Calculated properties

[ωB97X-D3(BJ)] reactant complex of the gas-phase protolysis Cu(Me-amd) + HCOOH → Cu(HCOO) + HMe-amd, singlet; HMe-amd: N,N'-dimethylacetamidine, Me-amd: N,N'-dimethylacetamidinate: H-N distance (bond that the reaction forms) = 3.66 Å, H-N Mayer bond order (bond that the reaction forms) = 0.00
[ωB97X-D3(BJ)] the product complex of the gas-phase reaction Hf(N(CH3)2)3Cp + HOSiH2OSiH2OH → Hf(OSiH2OSiH2OH)(N(CH3)2)2Cp + HN(CH3)2, singlet; second reactant: a molecular model of a pair of neighbouring silanols; surface modeled: silica: H-N distance (bond that the reaction forms) = 1.02 Å, H-N Mayer bond order (bond that the reaction forms) = 0.95
[ωB97X-D3(BJ)] activated complex in the gas-phase addition reaction between MoO2F2 and N2H4 that gives MoO(NH2NH)(OH)F2, S = 0 pathway: H-N distance (breaking bond) = 1.34 Å, H-N Mayer bond order (breaking bond) = 0.37, Mo-N distance (forming bond) = 2.14 Å, Mo-N Mayer bond order (forming bond) = 0.93, H-O distance (forming bond) = 1.17 Å, H-O Mayer bond order (forming bond) = 0.55
[ωB97X-D3(BJ)] transition state (TS) of NH3(g) + Si(OCH3)(OSiH3)3(g) → CH3OH(g) + Si(NH2)(OSiH3)3(g), singlet path; second reactant: a molecular model of a methoxy group; surface modeled: silica: H-N distance (breaking bond) = 1.02 Å, H-N Mayer bond order (breaking bond) = 0.91, Si-O distance (breaking bond) = 2.25 Å, Si-O Mayer bond order (breaking bond) = 0.21, H-O distance (forming bond) = 2.00 Å, H-O Mayer bond order (forming bond) = 0.05